Simulation summary

With r2SCAN + spin-orbit coupling, we obtain for YRh2B2C (I4/mmm) (r2SCAN structure) a mean Fermi velocity of 5.94 ×10⁵ m/s.
With HSE06 hybrid DFT, we obtain for YNi4P2 (P42/mnm) (r2SCAN structure) a mean Fermi velocity of 3.67 ×10⁵ m/s.
With r2SCAN meta-GGA, we obtain for AuSn2 (Pbca) (r2SCAN structure, axes a < b < c) a mean Fermi velocity of 6.41 ×10⁵ m/s.
Calculations on Cu3Au-type PbPd3 (DFT-r2SCAN optimised crystal structure) with LAK yield a mean Fermi velocity of 5.19 ×10⁵ m/s.
With HSE06 hybrid DFT, we obtain for La5Pb3P (P63/mcm) (r2SCAN structure) (remark: its Fermi surface is small, so slight doping could change this greatly; this method found a gap on its coarse mesh, which may be false) a mean Fermi velocity of 2.37 ×10⁵ m/s.
Calculations on AlNiHf (No. 189) (DFT-r2SCAN optimised crystal structure) with LAK yield a mean Fermi velocity of 4.66 ×10⁵ m/s.
Calculations on Cu3Au-type InMg3 (DFT-r2SCAN optimised crystal structure) with HSE06 hybrid DFT yield a mean Fermi velocity of 13.0 ×10⁵ m/s.
With DFT (PBEsol), we obtain for CdPt5P (No. 123) (DFT-r2SCAN optimised crystal structure) a mean Fermi velocity of 5.62 ×10⁵ m/s.